DFT (PBEsol) predicts that Gd3ScO (space group Pm-3m) (at 3 GPa) (remark: not the ground state) has a min. optical phonon freq. at Γ (imag. as negative) of 100.3 cm-1.
PET-OMat-S (machine-learned potential) gives Zr3NiAuCuAl3 (space group P-6) an enthalpy of formation of -0.59 eV/atom.